Computed values

orthorhombic Ta6TeS3 [Amm2, #38] was studied in SevenNet-0 (machine-learned potential) (remark: doubtful: it includes the strain energy of another functional's geometry), where its energy of mixing from Ta3Te2 and Ta3S2 in the I4/mmm structure equals 6.264 meV/atom.